Computed values

Calculations on RuPt [R-3m] with PET-OMat-S (machine-learned potential) yield a volume per atom of 14.7 Å^3/atom. With DFT (PBEsol), we obtain for ordered Rb₀.₂K₀.₈F [C2/m] a volume per atom of 19.4 Å^3/atom. With DFT (PBEsol), we obtain for Ba₂BiTaO₆ [C2/m] a volume per atom of 15.5 Å^3/atom. With DFT (r2SCAN), we obtain for Pd2AuSn2 [P3m1] (at 3 GPa) a volume per atom of 19.1 Å^3/atom.